Computed values

compound  system  theory  remark  log10(k∞,max/s⁻¹) at 200 °C  log10(k∞,max/s⁻¹) at 300 °C  log10(k∞,max/s⁻¹) at 400 °C
gas-phase reaction Zr(tBu)(NMe2)3 → Zr(NMe2)3 + tBu  -  a collision-limit estimate on ωB97M(2)//PBE0-D3(BJ)  not checked against measurements  -8.7  -3.7  -0.1
gas-phase reaction TiCl(OMe)3 → TiCl(OMe)2 + OMe  -  a collision-limit estimate on ωB97M(2)//PBE0-D3(BJ)  not checked against measurements  -23.9  -16.2  -10.8
gas-phase reaction SnCl(OiPr)3 → SnCl(OiPr)2 + OiPr  -  a collision-limit estimate on PBE0-D3(BJ)  not checked against measurements  -11.9  -6.1  -2.1
the gas-phase reaction HfCp2(NEt2)2 → HfCp2(NEt2) + NEt2  -  a collision-limit estimate on PBE0-D3(BJ)  not checked against measurements  -10.2  -4.8  -1.0
gas-phase reaction IrF3 → IrF2 + F  -  a collision-limit estimate on PBE0-D3(BJ)  not checked against measurements  -17.6  -11.8  -7.7
gas-phase reaction [Y(iPr)3]2 → 2 Y(iPr)3  -  a collision-limit estimate on ωB97M(2)//PBE0-D3(BJ)  not checked against measurements  -3.2  0.9  3.8
gas-phase reaction HfCl2(OiPr)2 → HfCl(OiPr)2 + Cl  -  a collision-limit estimate on ωB97M-V//PBE0-D3(BJ)  not checked against measurements  -40.4  -30.4  -23.4
gas-phase reaction Hf(NMe2)3(acac) → Hf(NMe2)2(acac) + NMe2  acac: acetylacetonato  a collision-limit estimate on r2SCAN-D4//PBE0-D3(BJ)  not checked against measurements  -10.5  -5.1  -1.4